First-principles data

formula & system & theory & density of states within about 0.2 eV of the Fermi level [states/eV per atom] & energy relative to the unstrained cell [meV/atom] & mean in-plane stress, positive in tension [GPa] \\
\hline
alpha-WB & biaxial ε$_{∥}$ = -0.8%, (001) plane & r2SCAN meta-GGA & 0.282 & 2.740 & -5.101 \\